At the MS2 level, tetragonal ordered Rb₀.₅K₀.₅P₃ (P4/mcc, tetragonal) (remark: doubtful: it includes the strain energy of another functional's geometry) shows an energy relative to the I422 order of -1.952 meV/atom.
According to rSCAN, TlInAl2Po4 (P4/mcc) (remark: doubtful: it includes the strain energy of another functional's geometry) has an energy relative to the I422 order of -0.630 meV/atom.